{"compound": "Sc2TaNbAuAg", "space_group": "Cm, No. 8", "system": "2:2 superlattice", "method": "PBE", "crystal density [g/cc]": 9.593, "mean NN distance [Å]": 2.959, "cell length a [Å]": 12.91, "lattice parameter b [Å]": 3.039, "length of lattice vector c [Å]": 12.14, "β angle of the conventional unit cell [degrees]": 103.6}
{"compound": "La2ScAlO6", "space_group": "P4/mmm", "system": "2 + 2 superlattice", "method": "PBE", "m_e* [mₑ]": 0.70}
{"compound": "ZrNbTi2Ge4", "space_group": "P2/m, No. 10", "system": "2:2 superlattice", "method": "PBE", "remark": "doubtful: it includes the strain energy of another functional's geometry", "ΔH_f [eV per atom]": -0.42}
{"compound": "WMoSeSTe2", "space_group": "P3m1, No. 156", "system": "1:1 superlattice", "method": "MACE-MPA-0+D3(BJ) (machine-learned potential)", "volume [A^3/atom]": 21.8}